We ran r2SCAN+rVV10 on pseudomorphic Co on Ir(100) (remark: this method missed its lab check on wetting) and found that its adsorption energy per atom of the first monolayer, free-atom reference (positive = exothermic) is 5.18 eV and its burial energy per atom of the first monolayer, below the substrate's top layer is 0.37 eV.
When the reaction O-H* + HfCp(NMe2)3 → O-Hf(C5H5)(NMe2)2* + HNMe2 (HfCp(NMe2)3 = (cyclopentadienyl)tris(dimethylamido)hafnium) at a full inhibitor layer of 2,2,6,6-tetramethyl-3,5-heptanedione (enol) (bound by Hthd + OH* → C11H19O2* + H2O; 1.4 per nm²), less one molecule per cell, on a-SiO2 with an OH site density of 4.1 sites/nm² (1.45 nm² surface unit cell) is calculated with optB88-vdW//r2SCAN+rVV10 (remark: not checked against measurements; one patch of a glass that a learned potential made; the slab has a lower form), the ΔE, separated reactants → adsorbed products is -2.04 eV and the reaction energy from the separated reactants to the separated products is -1.76 eV.
We ran DFT-r2SCAN on an O atom (bonded to 1 In and 2 Ga; 3.37 Å from the defect) at an O vacancy (charge 0; the missing O was bonded to 2 In and 2 Ga; nearest metals Ga at 1.5 Å, Ga at 1.9 Å, In at 2.4 Å, In at 2.5 Å and Zn at 3.5 Å) in amorphous In-Ga-Zn oxide (In:Ga:Zn = 4:2:3) (remark: not checked against measurements; a learned potential made the glass; it may ionize in a larger cell; with the core hole its sign may differ) and found that its initial-state O 1s core-level shift (CLS) from the mean O binding energy in the defect-free film is 0.01 eV and its initial-state O 1s core-level binding energy shift relative to the same atom in the defect-free structure is -0.09 eV.
When gaseous ZrHF3⁺ (doublet, cation of: trifluorohydridozirconium) is calculated with ωB97X-D3(BJ), the Zr–H separation is 2.520 Å, the r(Zr-F) (center to ligand) is 1.846 Å, the angle F-Zr-F is 112 °, the smallest F–Zr–H valence angle is 105 ° and the maximum F-Zr-H angle is 108 °.
When a Zn atom (bonded to 4 O at 1.92 to 2.03 Å) (the lower in coupling of 2 such) in amorphous indium zinc oxide with an atomic In:Zn ratio of 1:1 (defect-free, melt-quenched sample 3) is calculated with r2SCAN with semicore states (remark: such values missed their lab check; a learned potential made the glass), the C_Q (e²qQ/h) of ⁶⁷Zn is -13.2 MHz.
We ran HSE06 on r2SCAN geometries on an O atom (bonded to 2 In, 1 Ga and 1 Zn; 3.22 Å from the defect) at an O vacancy (charge 0; the missing O was bonded to 1 In, 1 Ga and 1 Zn; nearest metals Zn at 2.2 Å, In at 2.2 Å, Ga at 2.6 Å, Zn at 3.2 Å and Zn at 3.3 Å) in InGaZnO4 in a low-density amorphous state at 5.53 g/cm³ (remark: such values missed their lab check; a learned potential made the glass; it may ionize in a larger cell) and found that its ¹⁷O NMR quadrupolar coupling parameter C_Q is -3.03 MHz.
When the complex formed by an interstitial N atom and an interstitial N atom in 4H-silicon carbide (4H polytype, charge -1, spin 1/2, about C1 symmetry, nucleus: C with 4 Si at 1.83 to 1.96 Å, 2.3 Å from the atom with the most spin) is calculated with r2SCAN on HSE06 geometries (remark: this charge is never the stable one), the spin-up minus spin-down electron count in the atom's Voronoi cell is 0.120 electrons.
We ran DFT-r2SCAN on interstitial F at the coincidence interface of Si-terminated NiSi2(111) with Ti-terminated TiN(111) (Γ = 1/0.88 atoms/nm², 7:12 interface supercell, twisted by 10.9°, TiN lattice strained -2.8% and -2.8%) (remark: not checked against measurements; an idealized interface, with no sites tried inside the TiN) and found that its segregation energy of the most favorable segregation site, with respect to an interstitial site in bulk NiSi2 (negative for binding) is -2.59 eV.
When NH adsorbed on the Ru(0001) surface with 9.8 preadsorbed NH per nm² (1.02 nm² surface supercell) is calculated with r2SCAN+rVV10//rev-vdW-DF2 (remark: the same calculation in rev-vdW-DF2 missed its lab check on clean surfaces), the formation energy w.r.t. NH3(g) + H2(g) is 0.22 eV and the ΔΔE_ads vs. clean surface (positive = weaker binding) is 1.07 eV.
When TaNI4 adsorbed on N-terminated ε-TaN(10-11) is calculated with r2SCAN+rVV10//rev-vdW-DF2 (remark: the same calculation in rev-vdW-DF2 missed its lab check), the formation energy relative to Ta(s), HI(g), NH3(g) and H2(g) is -9.54 eV.
When CrB-type niobium monoboride is calculated with r2SCAN + spin-orbit coupling (remark: not checked against measurements), the combined area of the spin-up and spin-down Fermi surfaces is 21.0 Å⁻², the average Fermi velocity is 6.92 ×10⁵ m/s and the density of states at the Fermi level is 0.228 states/(eV atom).
When substitutional C on the B site in zinc-blende boron arsenide (electrically neutral, paramagnetic with 1 unpaired e⁻) is calculated with DFT-r2SCAN (remark: rough, as its electronic state depends on the k-points), the C displacement from the ideal lattice site is 0.00 Å.
We ran DFT-PBEsol on the Al vacancy on Zr-terminated P6/mmm Zr4Al3(10-10) (bulk-truncated surface, most stable termination) (remark: the same calculation in r2SCAN missed its lab check on pure metals' adatoms; its lowest form is Zr vacancy plus Zr on Al's site) and found that its energy barrier to migration parallel to [001] is 2.45 eV, its diffusion activation energy Q = E_f + E_m along [001], stoichiometric crystal at 300 °C is 3.28 eV, its migration energy barrier E_m along [001] with respect to the path's lowest metastable configuration is 2.23 eV, its activation energy for migration across [001] is 1.04 eV, its activation energy Q for diffusion transverse to [001], formation plus migration, at exact stoichiometry and 300 °C is 1.87 eV and its ΔE_mig (⊥ [001], relative to lowest metastable state on path) is 0.82 eV.
When an unsupported (112) nanosheet comprising 16 cationic layers of t-Hf0.5Zr0.5O2 (P42/nmc) (clean slab, Hf and Zr on alternating planes, indexed to a 3.6 × 3.6 × 5.2 Å bulk cell) is calculated with r2SCAN+rVV10 (remark: this method missed its lab check; it may have no barrier to the lower form; only metastable), the cation layer 7–8 spacing change vs. bulk (layer 1 at surface, avg. of both sides) is 0.1 % and the cation layer 8–9 spacing change vs. bulk (layer 1 at surface, avg. of both sides) is -0.1 %.
When Ru in place of one Si atom in the top plane of the Co/Si-terminated CoSi2(110) surface is calculated with BEEF-vdW on rescaled rev-vdW-DF2 geometries (remark: the same calculation in rev-vdW-DF2 missed its lab check on pure metals; metastable, as a structure with a displaced host atom lies lower), the substitutional energy of Ru at the Si site (μ_Ru and μ_Si from the pure solids) is 1.14 eV and the solute segregation energy (zero at the corresponding site 3.8 Å deep, negative where this site is more stable) is 0.33 eV.
When polar o-Hf0.5Zr0.5O2 with 6.25% of the cations replaced by Ce (epitaxially strained to the (111) plane of the polar phase at +1% biaxial strain, in its own lowest-energy orientation, single Hf15Zr15Ce2O64 SQS) is calculated with DFT-r2SCAN (remark: not checked against measurements), the relative energy (polar Pca2_1 film = 0) is 0.0 meV per formula unit.
When wurtzite AlN with Y on 16.7% of the cation sites ((0001) film at 0% biaxial strain, one quasi-random Al40Y8N48 cell, lowest unconstrained path found for polarization reversal in 48 formula units) is calculated with DFT-PBEsol (remark: not checked against measurements), the energy barrier for polarization reversal is 61.3 meV per formula unit.
We ran PBE0-D4//rev-vdW-DF2 on the sublimation Al(C7H18N2)H3(s) → Al(C7H18N2)H3(g) (C7H18N2 has SMILES CN(C)CCCN(C)C) (chain structure, space group Pbca, 8 formula units per primitive cell) (remark: the same calculation in rev-vdW-DF2 missed its lab check on differences between like compounds) and found that its energy of sublimation in the static-lattice approximation is 114.3 kJ mol⁻¹, its sublimation enthalpy at 298 K, estimated as the static lattice energy magnitude minus 2RT is 109.3 kJ mol⁻¹ and its D4 term of the sublimation energy excluding zero-point and thermal effects is 74.5 kJ mol⁻¹.
We ran HSE06 on r2SCAN geometries on an O atom (bonded to 1 In, 2 Ga and 1 Zn; to 2 Ga and 1 Zn without the defect; 3.94 Å from the defect) at interstitial H (charge -1; as a hydroxyl; nearest metals Zn at 2.3 Å, In at 2.5 Å, Zn at 2.5 Å, In at 2.6 Å and Ga at 2.7 Å) in amorphous In-Ga-Zn-O (In:Ga:Zn = 2:1:2) (remark: such values missed their lab check; a learned potential made the glass; it may ionize in a larger cell; metals trap two of the electrons, and in HSE06 such forms are almost never as stable as charge +1; includes a lasting rearrangement of the glass) and found that its ¹⁷O NMR quadrupolar coupling parameter C_Q is 2.47 MHz.
We ran HSE06 on r2SCAN geometries on an O atom (bonded to 2 In and 1 Ga; 2.88 Å from the defect) at interstitial H (charge -1; as a hydroxyl; nearest metals In at 2.6 Å, In at 2.6 Å, In at 3.2 Å, Ga at 3.2 Å and In at 3.3 Å) in amorphous In-Ga oxide (In:Ga = 3:1) (remark: such values missed their lab check; a learned potential made the glass; it may ionize in a larger cell; metals trap two of the electrons, and in HSE06 such forms are almost never as stable as charge +1) and found that its ¹⁷O NMR quadrupolar coupling parameter C_Q is 4.74 MHz.
When the complex formed by substitutional F on the O site and an interstitial H atom in theta-aluminum oxide (most favourable atomic arrangement for each defect charge) is calculated with DFT-r2SCAN (remark: the pair may not be bound; not checked against measurements), the minimum principal component of the elastic dipole tensor, charge state +2, Fermi level at the valence band maximum (positive for expansion) is 0.2 eV, the intermediate principal value of the elastic dipole tensor (positive = expansive) for charge state +2, Fermi level at the VBM is 8.2 eV and the largest principal elastic dipole component, q = +2, Fermi level referenced to and set at the VBM (positive sign for lattice dilation) is 8.6 eV.
When the gas-phase dissociative electron attachment e⁻ + IrCp(CNMe) → Ir(CNMe) + Cp⁻ (CNMe: methyl isocyanide) is calculated with PBE0-D3(BJ)//ωB97X-D3(BJ) (remark: not checked against measurements; a ground state's spin is unsure), the thermochemical onset at 0 K is 1.44 eV.
When the gas-phase reaction SiH3CH2CHCH2 → CH2CCH2 + SiH4 is calculated with rev-vdW-DF2//PBE0-D3(BJ) (remark: not checked against measurements), the ΔH_298K of reaction is 142.0 kJ mol⁻¹.
We ran B2GP-PLYP-D3(BJ)//ωB97X-D3(BJ) on the gas-phase dissociative electron attachment e⁻ + COF2 → FCO⁻ (much stretched) + F (remark: not checked against measurements) and found that its thermochemical onset at 0 K is 2.81 eV.
We ran DFT-r2SCAN on Ni on Ti's site in Ti5Si3 (P63/mcm) (the lowest of the inequivalent sites) (remark: a lower electronic state may exist) and found that its Ni magnetic moment is 0.0 μ_B, its relaxation volume is -7.8 Å3, its minimum Ni-Ti distance is 2.54 Å and its minimum Ni-Si distance is 2.56 Å.
When an ordered monolayer of the phosphonic acid C4H11O3P (R-PO(OH)2 → RPO3H* + ½ H2, R = butyl) on (111) face of bare copper (4.55 molecules/nm², 1 per cell) is calculated with optB88-vdW on rev-vdW-DF2 geometries (remark: not checked against measurements; noisy by about 0.05 eV), the bare-surface work function Φ_0 is 5.09 eV.
We ran r2SCAN+rVV10 on the reaction PH3(g) → PH2* + H* (dissociative adsorption) at the two atoms of one dimer (bare Ge and bare Ge) on 2×1-reconstructed Si(001), otherwise H-terminated (surface cell area 2.36 nm²) and found that its interatomic distance of the newly created P-Ge bond in the reaction product is 2.34 Å and its interatomic distance of the newly created H-Ge bond in the reaction product is 1.54 Å.
We ran DFT-r2SCAN on an added Ru atom in a-GeSe2 (ensemble mean over amorphous models, lowest-energy site in each) (remark: not checked against measurements; a learned potential made the glass; the guest binds to a flaw of the glass in some cells; an electronic state is unsure; inside a band) and found that its (1+/2+) charge transition level above the VBM is -0.21 eV.
We ran DFT-PBEsol on (Si, Sn)-codoped t-ZrO2 (P42/nmc) with dopants on 6.25% and 6.25% of cation sites, respectively (zero stress, one Zr28Si2Sn2O64 special quasirandom structure (SQS)) (remark: not checked against measurements; the tetragonal cell is distorted, and is tetragonal only on average; the cell is held, and may deform if free) and found that its tr(ε_∞)/3 is 5.37.
When substitutional S on the O site in baddeleyite-type hafnia (charge -1, spin 1/2, on the O site with 3 Hf at a mean 2.08 Å, about C1 symmetry, nucleus: Hf with 6 O at 2.14 to 2.26 Å and 1 S at 2.39 Å, with the most spin) is calculated with DD-PBE0 on HSE06 geometries, the spin-up minus spin-down electron count in the atom's Voronoi cell is 0.320 electrons.
We ran rev-vdW-DF2 on Mo(110) with adsorbed Mo(CH2CHCCH2) (remark: a bond is so stretched that an adsorbate may be little more than its pieces; some starts fell apart, so it may be short-lived) and found that its adsorbate net charge from Bader charge analysis is -1.37 e, its adsorption-induced work function change at a coverage of one adsorbate per 1.12 nm² is -0.73 eV and its highest unscaled harmonic adsorbate frequency ω_max is 3020 cm⁻¹.
When substitutional P on the N site in beta-silicon nitride (P6_3/m, no. 176) (net charge +2, on the nitrogen lattice site with 3 N–Si bonds of 1.73 Å) is calculated with DFT-r2SCAN (remark: such values missed their lab check), the initial-state N 1s core-level binding energy shift relative to the pristine crystal for an atom 1.8 Å from the defect center is 3.87 eV, the N 1s ΔBE (initial state, defective minus perfect crystal, 3-atom average at 2.8 Å from the defect center) is 1.15 eV, the N 1s ΔBE (initial state, defective minus perfect crystal, 3-atom average at 3.0 Å from the defect center) is 1.02 eV, the N 1s ΔBE (initial state, defective minus perfect crystal, 3-atom average at 3.2 Å from the defect center) is 1.19 eV and the initial-state N 1s core-level binding energy shift relative to the pristine crystal for an atom 3.3 Å from the defect center is 1.37 eV.